At the rev-vdW-DF2 level, an ordered monolayer of the phosphonic acid C11H23O3P (R-PO(OH)2 → RPO3H* + ½ H2, R = undec-10-enyl) on clean Ta(110) (2-molecule cell, 5.21 molecules/nm²) shows a count of tail torsion angles in the gauche state of 0 per cell, a mean number of surface anchoring bonds of 2.5 per molecule and a mean bond length between adsorbate O and surface Ta of 2.29 Å. At the DFT-PBEsol level, the band of the rock of CH3 bonded to N (the 2nd highest in wavenumber of 4 such; 3 modes per cell) at the reacting site after the step C-H* + Hf(NMe2)4 → C-Hf(NMe2)3* + HNMe2 on diamond C(111):H surface (one H per top-layer C) (cell area 0.9 nm²) (remark: not checked against measurements; the product may have lower forms; rough, from few k-points) shows an absolute IR intensity A per cell (E ∥ surface, both directions summed) of 10 km/mol. At the HSE06 on r²SCAN geometries level, an H atom (of a hydroxyl; nearest O at 0.979 and 1.89 Å; its O has Ga at 2.00 Å (which has 6 O), In at 2.14 Å (6 O)) at interstitial H (charge +1; as a hydroxyl; nearest metals Ga at 2.5 Å, In at 2.5 Å, Ga at 2.7 Å, In at 2.7 Å and Ga at 3.0 Å) in amorphous In-Ga oxide (In:Ga = 3:1) (remark: such values missed their lab check, which had only other elements; a learned potential made the glass; includes a lasting rearrangement of the glass) shows a nuclear quadrupole coupling constant C_Q of ²H of 0.250 MHz and a ηQ of 0.10. At the r²SCAN on HSE06 geometries level, the Li_{i}-Sn_{Si} associate in alpha-quartz SiO2 (space group No. 154) (charge 0, spin 1/2, about C1 symmetry, nucleus: O with 1 Si at 1.60 Å, 1 Li at 1.83 Å and 1 Sn at 2.11 Å, 2.11 Å from the atom with the most spin) shows a ∫(ρ↑ − ρ↓) dV over the atom's Voronoi cell of 0.165 electrons. At the HSE06 on r²SCAN geometries level, an In atom (bonded to 6 O; 3.93 Å from the defect) at interstitial H (charge -1; as a hydroxyl; nearest metals Zn at 2.5 Å, Zn at 2.5 Å, Zn at 2.5 Å, Zn at 2.6 Å and Zn at 3.1 Å) in amorphous In-Zn oxide (In:Zn = 1:5) (remark: such values missed their lab check, which had only other elements; a learned potential made the glass; it may ionize in a larger cell; metals trap two of the electrons, and in HSE06 such forms are almost never as stable as charge +1) shows a ¹¹⁵In quadrupole coupling C_Q (eQV_zz/h) of 169 MHz. At the optB88-vdW//rev-vdW-DF2 level, SiH4(ads) on Si-terminated t-MoSi2(112) (Cl precoverage = 4.8 nm⁻²) (surface cell area 1.24 nm²) (remark: the same calculation in rev-vdW-DF2 missed its lab check on clean surfaces) shows a chemisorption or physisorption energy (negative if bound) of -0.28 eV and a change in E_ads with respect to the pristine surface (positive = less strongly bound) of -0.01 eV. At the DFT (r2SCAN) level, brittle cleavage along a (111) sheet of P solutes occupying Si lattice sites in CoSi2 (space group No. 225) (fluorite-type structure, 2.05 P per nm² (1 per 4 primitive surface cells), charge-neutral cell, cleaved between atomic planes 1.53 Å apart, Si-terminated on both sides) (remark: not checked against measurements) shows a change in relaxed cleavage energy per phosphorus atom (energy of segregation from the crystal to the cleaved surface, negative means embrittlement) of -0.84 eV, a relative change in relaxed work of separation with respect to the pure crystal of -8.2 % and a Griffith work of fracture after relaxation (both fracture surfaces together) of 3.08 J/m^2. At the r²SCAN+rVV10 level, one H2 molecule in amorphous Sc2O3 (at one cell's bottleneck, in a ring of 4 Sc and 4 O atoms, centred 1.4 Å from the nearest atom of the undisturbed glass, closest contact H to O 1.59 Å, at the transition state) (remark: a learned potential made the glass; bonds of the glass change; for the intact gas, which may also react with the glass; a lower path may be missing) shows a q_Bader(molecule) of -0.07 e, a molecular bond length of 0.787 Å, a maximum host-atom displacement of 0.97 Å and a glass deformation energy E_def of 1.14 eV. According to HSE06 ΔSCF on r²SCAN+rVV10 geometries, a surface Hf atom (bonded to 5 O, and to O and F of the adsorbate; 1.2 Å below the adsorbate-free surface's top heavy atom) beside reacted hexafluoroacetylacetone (enol) (split into C5HF6O2 (on Hf and O) and H (on O)) on clean monoclinic HfO2(001) slab (areal coverage of 0.95 per square nanometer) (remark: its lab check passed, but had no case like this; the surface is metastable, as it has a lower form; other products may be lower; less sure for a transition metal in a compound) has a Hf 4f7/2 CLS relative to the substrate component of 0.08 eV. At the RPBE//rev-vdW-DF2 level, the elementary step HCOOH* → COOH* + H* on EtCp-covered Ru(10-15) (1.8 EtCp nm⁻²) (surface cell area 1.69 nm²) (remark: an adsorbed state may be short-lived; the saddle is mainly another motion than the bond's breaking) shows a forward activation barrier from the adsorbed reactant of 0.09 eV. According to HSE06 on r²SCAN+rVV10 geometries, antipolar orthorhombic (Pbca) ZrO2 with Mg on 6.25% of the cation sites and W on 6.25% of the cation sites (stress-free, one quasi-random Zr28Mg2W2O64 cell) (remark: not checked against measurements) has a highest occupied energy level vs. that of the polar Pca2_1 polymorph, aligned on the anions of -0.11 eV and a conduction band minimum relative to that of the polar Pca21 phase (aligned at the anions) of -0.10 eV. According to LAK on r²SCAN geometries, anatase TiO2 (I41/amd) with Si at 3.12% of the Ti positions and a dopant density of 9.1 × 10²⁰ /cm³ (regularly spaced neutral dopants, constrained to the pristine r2SCAN cell, no SO coupling) (remark: not checked against measurements) has a number of free carriers per dopant atom in the host bands of 0.00. According to DFT (r2SCAN), the H_{i}-Zn_{Al} associate in alpha-Al2O3 (space group No. 167) (spin state with total moment 2 μB for defect charge +2 and 1 μB for defect charge +1) (remark: it has rearranged away from the named sites; one charge would lose its carrier to a band; such values missed their lab check) has a reorganization energy in charge state +1, from the optimized geometry of charge state +2 of 1.10 eV. According to DFT (r2SCAN), a Zn atom (neighbours O at 1.87, 1.93 and 1.95 Å; nearest metal Zn at 2.69 Å; 4.74 Å from the defect) at an O vacancy holding one H (charge 0; as H on metal; the missing O was bonded to 1 In and 2 Zn; nearest metals Zn at 1.8 Å, Zn at 1.9 Å, In at 2.7 Å, Zn at 3.2 Å and Zn at 3.7 Å) in amorphous In-Zn oxide (In:Zn = 1:1) (remark: a learned potential made the glass; this form is never the stable one in HSE06) has a l = 0 component of the spin population in the atom's PAW augmentation sphere of 0.000 electrons, a np↑ − np↓ within the atomic PAW sphere of 0.014 electrons and a local d spin magnetization in the PAW sphere of 0.021 electrons. According to r²SCAN ΔSCF on r²SCAN+rVV10 geometries, an O atom (in CH4GaO; bonded to H and Ga; accepting an H bond from O) of the adsorbed product of the step O-GaMe2* + H2O → O-GaMe(OH)* + CH4 (earlier: GaMe3 binds at O-H and loses Me as CH4) on bixbyite-phase In2O3(111) after hydroxylation, with 3.4 OH/nm² in bridging positions (areal coverage of 0.56 per square nanometer) (remark: its lab check passed, but had no case like this; the product may have lower forms) has an O 1s BE (vs. E_vac of the adsorbate-free surface, one-point calibration to experiment) of 536.08 eV, an O 1s CLS relative to the substrate component of 2.21 eV, an initial-state O 1s chemical shift referenced to the substrate signal of 0.39 eV and a final-state component of the O 1s CLS (referenced to the substrate line) of 1.82 eV. At the HSE06 ΔSCF level, a Ga atom (bonded to 3 N at 1.87 to 1.88 Å; 2.4 Å from the defect's centre; 3.3 Å into the Al0.25Ga0.75N from the interface at the Ga face (0001) of Al0.25Ga0.75N) at an N vacancy (charge +3; 4.0 Å into the Al0.25Ga0.75N from the interface at the Ga face (0001) of Al0.25Ga0.75N) in a stack of Al2O3/Al0.25Ga0.75N(0001) (remark: atoms' shifts narrowly missed their lab check; one small model of the interface; the glass has partly ordered) shows a Ga 2p BE shift (reference: mean line position inside defect-free Al0.25Ga0.75N) of 2.16 eV. At the r²SCAN molecular dynamics level, the recoil ejection of MoBr2 from the surface of (110)-oriented molybdenum with 7.2 × 10¹⁴ bromine atoms/cm² added to its bare surface (kick along the outward normal to the group MoBr2 as a whole with ligands that it shared with its neighbours, which has 10 Mo-Mo and 4 Br-Mo bonds to the surface and whose Mo lies 2.08 Å below the highest atom, 0.84 nm² cell at 0 K) (remark: this method missed its lab check on differences between elements' cohesive energies; the threshold for a recoil of one of its atoms alone could be quite different) shows a threshold energy for recoil ejection of 9.39 eV and a ratio of threshold recoil energy to frozen-atom removal energy of 0.99. According to RPBE//rev-vdW-DF2, CH2CO* → CH2* + CO* on Rh(100) (remark: not checked against measurements) has a reaction energy with each species adsorbed separately of -0.55 eV. At the RPBE//rev-vdW-DF2 level, the reaction Ir(hfac)(CO)2* → Ir(CF3C(O)CC(CF3)O)(CO)2* + H* on Ir(211) precovered with 7.7 O per nm² (1.82 nm² cell, hfac: hexafluoroacetylacetonate) (remark: the barrier may be far too high, as the path may not begin at the reactant's lowest pose; the reactant is unbound in this method, so this means little) shows a forward activation barrier from the adsorbed reactant of 3.90 eV. According to rev-vdW-DF2//r²SCAN+rVV10, the reaction AlCl3(g) → AlCl2* + Cl* (dissociative adsorption) at the two atoms of one dimer (bare Ge and bare Ge) on otherwise H-covered Ge(001)-2×1 (2.56 nm² cell) (remark: r2SCAN+rVV10 missed its lab check on barriers; no saddle was found) has a transition-state energy relative to the adsorbed state of 0.43 eV. According to r²SCAN+rVV10, one Pd adatom at the A step of Re(0001), the step with a square microfacet (remark: this method missed its lab check on metal adatoms) has an adsorption energy at the step foot, relative to the free atom (negative = bound) of -5.481 eV. According to PBEsol ΔSCF on r²SCAN+rVV10 geometries, a surface N atom (bonded to 2 Si, and to C of the adsorbate; 0.4 Å below the adsorbate-free surface's top heavy atom) beside intact adsorbed CO2 on bare β-Si3N4(0001) (coverage 0.67 per nm²) (remark: its lab check passed, but had no case like this; the surface is metastable, as it has a lower form) has a N 1s BE (vs. E_vac of the adsorbate-free surface, one-point calibration to experiment) of 404.73 eV and a N 1s CLS relative to the substrate component of 1.92 eV. According to RPBE//rev-vdW-DF2, atomic H adsorbed on Co/Si-terminated CoSi(100) precovered with 0.6 iPr-dad per nm² (1.56 nm² cell, iPr-dad: 1,4-diisopropyl-1,4-diazabutadiene) (remark: the same calculation in rev-vdW-DF2 missed its lab check on clean surfaces; the clean surface's cell may differ in width) has a change in E_ads with respect to the pristine surface (positive = less strongly bound) of -0.02 eV. At the HSE06 on r²SCAN geometries level, a Ga atom (bonded to 5 O; 3.44 Å from the defect) at an O vacancy with one H 2.0 Å away (charge -1; as H on metal; the missing O was bonded to 1 In and 2 Ga; the metals nearest to the vacant site are In at 1.5 Å, Ga at 2.0 Å, Ga at 2.6 Å, Zn at 3.3 Å and Ga at 3.4 Å) in amorphous indium gallium zinc oxide with an atomic ratio of In:Ga:Zn = 2:3:1 (remark: such values missed their lab check; a learned potential made the glass; it may ionize in a larger cell; metals trap two of the electrons, and in HSE06 such forms are almost never as stable as charge +1) shows a ⁷¹Ga quadrupolar coupling constant C_Q of -21.8 MHz.